DFT results

GGA-PBE predicts that C15b ZrNi5 (+1.2% biaxial strain in the (111) plane) (remark: doubtful) has a net spin moment of 0.10 Bohr magnetons per atom. PET-OMat-S+D3(BJ) (machine-learned potential) gives TiSi2O6 (C222, No. 21) (+2% uniaxial strain along [100], other dimensions held) a total energy per atom referenced to zero strain of 3.237 meV/atom and a uniaxial normal stress (compression negative) of 3.291 GPa. PW91 predicts that Ti6InAlC2 (P4/mmm) has a N(E) within ~0.2 eV of E_F of 0.623 states/eV per atom. PBE+U predicts that Ti2Mn6AgO13 (R-3, No. 148) has a V/N of 11.7 Å3/atom.